DFT results

Ge–H bond cleavage by F⁻ in the germanium cluster model GeH(GeH$_{3}$)$_{2}$–H in aqueous solution, 1 M etchant, +3 explicit H2O, direct reaction, no adduct formed; LC-ωPBE-D3(BJ)/SMD//B3LYP-D4 (remark: this method missed its lab check; the change with temperature is unreliable; ωB97M-V's barriers for Ge and SiGe are far above those from measured etch rates); decadic logarithm of the Eyring–Polanyi rate per bond in s⁻¹ at 80 °C with etchant at 1 mol dm⁻³ -15.4